Computed values

According to r2SCAN+rVV10, an F atom (in ClF2; bonded to Cl) of reacted ClF3 (split into ClF2 (on In and O) and F (on Zn)) on clean amorphous InGaZnO4 (at a coverage of 0.86/nm²) (remark: one small patch, and a learned potential made the glass; other products may be lower) has a bond length F-Cl of 1.68 Å and a height above the adsorbate-free surface's top heavy atom of 1.5 Å.